DFT results

At the mBEEF level, ordered K₀.₅Rb₁.₅Se₀.₅Te₀.₅ (space group R3m, No. 160) shows a mixing energy relative to Rb₄SeTe and K₄SeTe in the R3̄m structure of 10.80 meV per atom.